formula; space group; case; functional; remark; energy measured from that of the P-1 ordering with an unlike-pair fraction of 54% [meV atom⁻¹]
CuClI; P-1, No. 2; ordered, space group P-1, 62% unlike pairs; r2SCAN; doubtful: it includes the strain energy of another functional's geometry; 20.62